DFT results

| formula | case | functional | remark | result |
|---|---|---|---|---|
| addition channel of the gas-phase MoO2I2 + SiH4 reaction leading to MoH(O)(SiH3O)I2 | - | CCSD(T)//ωB97X-D3(BJ) | not checked against measurements | enthalpy change of the reaction at 298 K -52.4 kJ/mol |
| 5-layer stack of BN in Ab Bc Ab Ba Cb stacking | registry given bottom first, anions in caps | LDA | not checked against measurements | fixed lattice constant (a = a_monolayer) 2.489 Å; electrostatic potential step Δφ across the slab (vacuum above minus below) -150.2 mV; out-of-plane dipole moment per unit area P_2D (positive upward) -1.330 pC/m |
| CH3NH(a) → CH3N(a) + H(a) on the Ni(111) facet | - | rev-vdW-DF2 | not checked against measurements | energy of reaction with all species adsorbed separately -0.59 eV |
| the reaction TiBr4* + H* → TiBr3* + HBr* on N/Ti-terminated TiN(100) | - | RPBE//rev-vdW-DF2 | freeing the products takes more than this barrier; only an estimate, as no saddle converged; a reactant or product has no intact minimum | activation energy relative to the separately adsorbed reactants 1.84 eV |
| amorphous InGaZnO4 of low density (5.53 g/cm³) | O atom (bonded to 1 In and 2 Ga at 1.84 to 2.11 Å), defect-free, quenched sample 8 | LAK on r2SCAN geometries | such values missed their lab check; a learned potential made the glass | C_Q(¹⁷O) 4.90 MHz |
| hydrogen atom transfer from adsorbed BHN(C(CH3)(NCH(CH3)2))(CH(CH3)2) to the Co(0001) surface leaving adsorbed BN(C(CH3)(NCH(CH3)2))(CH(CH3)2) | - | rev-vdW-DF2 | this method missed its lab check | activation barrier relative to the adsorbed reactant 0.35 eV |
| Si0.5Ge0.5(100)(2×1) surface with one hydrogen atom bonded to each end of every dimer | C atom (in C5H9O2; bonded to H, O and 2 C) of reacted acetylacetone (enol) (turned into C5H9O2 (with H from the slab, on Si)), areal coverage of 0.82 per square nanometer | r2SCAN ΔSCF on r2SCAN+rVV10 geometries | one random arrangement of the alloy; other products may be lower | E_B(C 1s) (adsorbate-free surface E_vac = 0, calibrated to one experimental line) 290.95 eV |
| GaEt3 adsorbed on fluorinated wurtzite ZnO(10-10), with 11.9 F per nm² | adsorbed as the whole molecule, 0.75 per square nanometre | rev-vdW-DF2//r2SCAN+rVV10 | not checked against measurements; partly dissociated, with a bond stretched by over 18%; the surface is metastable, as it has a lower form; at best metastable, as a reacted form is lower in r2SCAN+rVV10; a bond of the surface opens | E_ad (negative values indicate attraction to the surface) -1.12 eV |